{"compound": "amorphous InGaZnO4 with 6.9 OH per nm²", "system": "reaction O-GaEt2* + H2O → O-GaEt(OH)* + C2H6 (co-reactant's ligand exchange; following O-H* + GaEt3 → O-GaEt2* + C2H6; the grafted Ga is bonded to two O of the surface), 1.16 nm² cell", "method": "transition-state theory on ωB97M-V//r2SCAN+rVV10", "remark": "r2SCAN+rVV10 missed its lab check on barriers; a lower path may exist; one patch of a glass that a learned potential made; other bonds change too", "base-10 logarithm of the rate constant (s⁻¹) at 100 °C, with the adsorbed state as the initial state": -6.0, "base-10 logarithm of the rate constant (s⁻¹) at 200 °C, with the adsorbed state as the initial state": -2.0, "base-10 logarithm of the rate constant (s⁻¹) at 300 °C, with the adsorbed state as the initial state": 0.5, "base-10 logarithm of the rate constant (s⁻¹) at 400 °C, with the adsorbed state as the initial state": 2.3}
{"compound": "gas-phase dissociative ionization e⁻ + TiCl2(NMe2)2 → TiCl(NMe2)2⁺ + Cl + 2 e⁻", "method": "ωB97M-V//ωB97X-D3(BJ)", "remark": "not checked against measurements", "0 K thermochemical limit for the reaction [eV]": 11.04}
{"compound": "gaseous Rh(C5Me5)(C2H4)", "system": "name: (ethylene)(pentamethylcyclopentadienyl)rhodium", "method": "ωB97X-D3(BJ)", "shortest distance from the central rhodium atom to a ligand carbon atom [Å]": 2.055, "longest Rh–C distance from the central atom to a ligand [Å]": 2.256, "C2H4-Rh-C5Me5 angle [degrees]": 146}
{"compound": "organosilicate glass (SiCOH) with two methyl groups to three Si (modelled as Si27C18O45H54)", "system": "reaction Si-O + HF → Si-F + H-O of one molecule with one Si-O bond, at one 1.61 Å bond picked as typical, with the attacked Si bonded to 4 O, and the leaving O to 2 Si at an angle of 145° to the bond", "method": "r2SCAN+rVV10", "remark": "the glass is a bond-switching model", "zero-point correction ΔE_ZPE for the intact molecule adjacent to the bond before reaction (vs. isolated molecule and pristine glass) [eV]": 0.07, "ZPE(products) − ZPE(free reactant molecule) − ZPE(empty glass) [eV]": 0.10}
{"compound": "clean TiN(100)", "system": "O atom (bonded to C; one of 2 alike) of intact adsorbed CoCp(CO)2, adsorption density 0.86 nm⁻²", "method": "RPBE ΔSCF on r2SCAN+rVV10 geometries", "remark": "not checked against measurements; partly dissociated, with a bond stretched by over 18%", "core-level O 1s binding-energy shift (relative to O bonded to C in gaseous CoCp(CO)2, after adding the adsorbate-free surface's work function) [eV]": -4.05}
{"compound": "beta-silicon nitride", "space_group": "P63/m, #176", "system": "C_i, charge +3, spin 1/2, about Cs symmetry, nucleus: Si with 4 N at 1.67 to 1.89 Å and 1 C at 2.18 Å, 2.18 Å from the atom with the most spin, mean of 2 alike", "method": "HSE06", "remark": "the isotropic part lacks core polarization", "eigenvalue of A(²⁹Si) closest to zero [MHz]": -9.82, "²⁹Si hyperfine parameter A_2 (principal values ordered by magnitude) [MHz]": -10.6, "silicon-29 hyperfine interaction along the principal axis of strongest coupling [MHz]": -12.0}
{"compound": "bixbyite indium(III) oxide", "space_group": "Ia-3, #206", "system": "C_O, 1E20 defects/cm3 of charge +4, C shifted off its lattice site (interstitial-like, adjacent vacancy), no phonon scattering by carriers, single-mode RTA, 300 K", "method": "r2SCAN + T-matrix and Boltzmann transport", "remark": "this method missed its lab check on dopants that give free carriers; the defect's scattering is probably a little low; the change in the bonds probably reaches beyond the atoms calculated; rough, as an atom is too loosely held to be harmonic", "vibrational frequency below which modes carry 50% of the phonon heat flux [THz]": 1.2, "phonon mean free path at 50% cumulative thermal conductivity [nm]": 160}
{"compound": "amorphous SiO2 with 4.1 OH per nm²", "system": "surface O atom (bonded to Si, and to Zr of the adsorbate; 0.4 Å below the adsorbate-free surface's top heavy atom; one of 2 alike) beside the adsorbed product of the step O-H* + O-Zr(NMe2)3* → (O)2Zr(NMe2)2* + HNMe2 (earlier: Zr(NMe2)4 binds at O-H and loses NMe2 as HNMe2), coverage 0.69 per nm²", "method": "r2SCAN ΔSCF on r2SCAN+rVV10 geometries", "remark": "its lab check passed, but had no case like this; one small patch, and a learned potential made the glass; the surface is metastable, as it has a lower form; the product may have lower forms", "O 1s core-level binding energy (CLBE, from the surface's pre-adsorption vacuum level, aligned to one measured peak) [eV]": 536.71, "O 1s BE shift from the substrate signal [eV]": -1.49, "initial-state component of the O 1s binding energy shift with respect to the substrate line [eV]": -0.86, "relaxation contribution to the O 1s chemical shift with respect to the substrate peak [eV]": -0.63}
{"compound": "the reaction Al(CH3)2F* → Al(CH3)2* + F* on Al/Ir-terminated IrAl(110)", "method": "r2SCAN+rVV10//rev-vdW-DF2", "remark": "this method puts whole depositions too far uphill", "reaction energy relative to isolated adsorbed species, without coadsorbate interactions [eV]": 1.15}
{"compound": "GaEt3 adsorbed on Si(100)-(2×1), with one Cl on each dimer atom", "system": "coverage 0.85 per nm², reacted: split into GaC4H10Cl (with Cl from the surface, unbound) and C2H5 (on Si), 1 Ga-C bond opened", "method": "r2SCAN+rVV10", "remark": "not checked against measurements; other products may be lower", "reactive adsorption energy relative to the gas-phase molecule (negative = exothermic) [eV]": -1.41}
{"compound": "shorted thin-film capacitor of wurtzite-structured AlN(0001) with N-terminated HfN(111) as top and bottom electrodes", "system": "t_FE = 8 cation layers, B1-HfN strained to the FE lattice, abrupt monodomain model, layer 1 at the interface P points away from", "method": "r2SCAN+rVV10", "remark": "not checked against measurements", "mean Bader charge per cation in cation plane 1 [e]": 2.40, "mean Bader charge per cation in cation plane 2 [e]": 2.39, "mean Bader charge per cation in cation plane 3 [e]": 2.40, "mean Bader charge per cation in cation plane 4 [e]": 2.40, "mean Bader charge per cation in cation plane 5 [e]": 2.40, "mean Bader charge per cation in cation plane 6 [e]": 2.40}
{"compound": "monoclinic ZrO2, space group P21/c, doped with magnesium (3.12% of cation sites) and containing 1.56% compensating oxygen vacancies", "system": "fully relaxed, single Zr31MgO63 SQS", "method": "r2SCAN+rVV10", "orientationally averaged static dielectric constant, clamped cell": 19.2, "smallest principal value of ε_r^S (static)": 16.1, "intermediate principal value of the clamped static dielectric tensor": 20.1, "highest principal component of the static clamped-strain permittivity": 21.4}
{"compound": "NiSi (nickel monosilicide)", "space_group": "Pnma, #62", "system": "freestanding 1.28-nm-thick (100)-oriented thin film, [001] transport at 300 K, 20 atomic layers, two Si-terminated surfaces with an as-cut outer Si–Ni interlayer distance of 0.87 Å", "method": "r2SCAN", "remark": "not checked against measurements", "width-normalised Sharvin conductance G_Sh/W [G₀/nm]": 6.30, "Sharvin conductance per unit cross section G_Sh/A [×10¹⁵ S/m²]": 0.382, "ballistic conductance per unit area relative to bulk": 0.760, "conductivity normalised by its bulk value at the same constant τ": 0.398}
{"compound": "amorphous InGaZnO_x (In/Ga/Zn molar ratio 1/1/4)", "system": "O atom (of a hydroxyl; neighbours Zn at 2.06 Å (which has 3 O), In at 2.27 Å (6 O), In at 2.34 Å (6 O); H at 0.968 Å; 0.97 Å from the defect) at interstitial H (charge -1; as a hydroxyl; nearest metals Zn at 2.3 Å, In at 2.6 Å, Ga at 2.7 Å, In at 2.8 Å and Ga at 2.8 Å)", "method": "HSE06 ΔSCF on r2SCAN geometries", "remark": "a learned potential made the glass; it may ionize in a larger cell; metals trap two of the electrons, and in HSE06 such forms are almost never as stable as charge +1; without the cell's charged background, about 0.2 eV higher per unit of positive charge", "O 1s XPS binding energy shift vs. the mean over O atoms in the defect-free film [eV]": 1.46}
{"compound": "InN", "space_group": "P63mc", "system": "threading mixed (a+c) dislocation, Burgers vector 1/3⟨11-23⟩, line along [0001], glide plane (1-100), lowest core structure found, dipole array with cores 19 Å apart", "method": "r2SCAN", "remark": "not checked against measurements", "prelogarithmic factor Kb²/4π [eV/Å]": 1.353, "mean dislocation formation volume per unit length for two dissimilar cores [Å³/Å]": -2.6}
{"compound": "MgNi6Si6", "space_group": "P6/mmm", "system": "r2SCAN structure", "method": "LAK + Boltzmann transport with a constant relaxation time", "remark": "the same calculation in r2SCAN missed its lab check on Hall coefficients for a constant mean free path; a component's sign depends on the scattering that is assumed; so anisotropic that a polycrystal's value can lie far from the mean", "ordinary R_H (B ∥ a, B → 0, 295 K) [×10⁻¹⁰ m³/C]": -1.51, "low-field ordinary Hall coefficient R_H at 295 K for B ∥ c [×10⁻¹⁰ m³/C]": 1.02, "directionally averaged low-field Hall coefficient R_0 at T = 295 K [×10⁻¹⁰ m³/C]": -0.665}
{"compound": "amorphous TiO2 with 4.1 OH per nm²", "system": "reaction MoCl5 → MoCl4* + Cl* at a full inhibitor layer of bis(dimethylamino)dimethylsilane (bound by SiMe2(NMe2)2 + H* → SiC4H12N* + C2H7N; 2.0 per nm²), less one molecule per cell,, 1.46 nm² cell", "method": "optB88-vdW//r2SCAN+rVV10", "remark": "not checked against measurements; from a constrained structure, not a true saddle; one patch of a glass that a learned potential made", "transition-state energy relative to the separated reactants [eV]": -1.20, "E_a from the adsorbed state [eV]": 0.35, "ΔE_TS = E_TS(with inhibitor) − E_TS(without inhibitor), best site on each surface [eV]": 0.09}
{"compound": "gas-phase reaction HCOOH → HCO + OH", "method": "PBE0-D3(BJ)", "remark": "not checked against measurements", "molar reaction enthalpy at 298 K [kJ/mol]": 454.8, "ΔS at 298 K and 1 bar [J/(mol K)]": 160}
{"compound": "Cu2O(100) with bridging OH at an areal density of 5.6/nm², standing in for copper's native oxide", "system": "reaction O-H* + Hf(NMe2)4 → O-Hf(NMe2)3* + HNMe2 (Hf(NMe2)4 = tetrakis(dimethylamido)hafnium) at a full inhibitor layer of bis(dimethylamino)dimethylsilane (bound by SiMe2(NMe2)2 + H* → SiC4H12N* + C2H7N; 1.4 per nm²), 1.43 nm² supercell", "method": "r2SCAN+rVV10", "remark": "not checked against measurements", "reaction energy to the adsorbed products, relative to the separated reactants [eV]": -1.75, "reaction energy including product desorption, relative to the separated reactants [eV]": -1.11}
{"compound": "Pbca Hf0.5Zr0.5O2 with 6.25% Al cation-site substitution, 1.56% compensating O-site vacancies and 3.12% uncompensated O-site vacancies", "system": "fully relaxed, single Hf15Zr15Al2O61 SQS", "method": "LDA", "remark": "not checked against measurements", "relative energy with respect to the ferroelectric Pca2_1 phase [meV per formula unit]": 1.8}
{"compound": "bare Mo(110)", "system": "ordered monolayer of the alkyne C12H5F17 (R-C≡CH → RCC* + ½ H2, R = 1H,1H,2H,2H-perfluorodecyl), 3.58 molecules per nm², 1 per cell", "method": "BEEF-vdW on rev-vdW-DF2 geometries", "remark": "not checked against measurements", "SAM formation energy per molecule vs the unfunctionalized surface and gas-phase precursor (negative if exothermic) [eV]": -3.80, "work function Φ of the uncoated substrate [eV]": 4.79}
{"compound": "gas-phase ion-pair formation e⁻ + 4-CF3C6H4NH2 → C7H5F3N⁺ (SMILES [NH]c1ccc(C(F)(F)F)cc1) + H⁻ + e⁻", "system": "parent molecule: 4-(trifluoromethyl)aniline", "method": "r2SCAN-D4//ωB97X-D3(BJ)", "remark": "not checked against measurements", "0 K thermochemical limit for the reaction [eV]": 11.69}
{"compound": "clean W(100) surface", "system": "one impact of a neutral 8 eV He atom, incidence: normal, impact parameters: 1.45 Å and 1.70 Å (two first-layer W atoms), slab temperature: 0 K, depth origin: topmost host atom, positive downward", "method": "r2SCAN molecular dynamics", "remark": "one trajectory, not a mean", "E_kin of the slab at 0.7 fs [eV]": 0.00, "E_kin of the slab at 4 fs [eV]": 0.00, "E_kin of the slab at 7.4 fs [eV]": 0.00, "E_kin of the slab at 10.9 fs [eV]": 0.00, "E_kin of the slab at 14.9 fs [eV]": 0.02, "E_kin of the slab at 20.4 fs [eV]": 0.13}
{"compound": "gas-phase abstraction Pt(MeCp)(CH3)3 + H → Pt(cyclo[C(CH2)CHCHCHCH])(CH3)3 + H2", "method": "ωB97M-V//ωB97X-D3(BJ)", "Eckart tunneling coefficient of the highest-lying transition state at 100 °C": 5, "Eckart tunneling coefficient of the highest-lying transition state at 200 °C": 2.6, "Eckart tunneling coefficient of the highest-lying transition state at 300 °C": 1.9, "Eckart tunneling coefficient of the highest-lying transition state at 400 °C": 1.6}